DFT results

optB86b-vdW predicts that a bilayer of H-WSeTe (Se-W-Te from the bottom) midway between AbA BcB and AbA CaC stacking (site order: bottom to top, uppercase = anion) (remark: not checked against measurements; sensitive to the choice of valence shells) has an energy relative to AbA BcB stacking of 22.03 meV per unit cell and a vdW gap d_vdW (atomic plane to atomic plane) of 3.449 Å.